## NbGaAl (Imm2)
DFT (r2SCAN) results
mass density: 6.48 g/cm3
atomisation energy per atom: 4.46 eV atom⁻¹
D(EF): 0.488 per eV per atom

## Mn3As4 (C2/m)
DFT (r2SCAN) results
mass density: 6.09 g/cm3
energy above the convex hull of competing phases: 66 meV per atom
atomisation energy per atom: 3.34 eV atom⁻¹
D(EF): 0.28 per eV per atom